Simulation summary

KTlBr₂ (space group P-3m1, #164) by PBEsol (remark: without LO-TO splitting) => highest-frequency Γ mode without LO–TO splitting 127 1/cm
Cs₂MoNaF₆ (space group Fm-3m, #225) by r2SCAN (remark: without LO-TO splitting) => highest-frequency Γ mode without LO–TO splitting 505 1/cm
HgCdSTe (space group P3m1, #156) by Stillinger-Weber (force field) (remark: without LO-TO splitting) => highest-frequency Γ mode without LO–TO splitting 328 1/cm
PbSi₄C₅ (space group R3m, #160) by PET-OMat-S (machine-learned potential) (remark: without LO-TO splitting) => highest-frequency Γ mode without LO–TO splitting 909 1/cm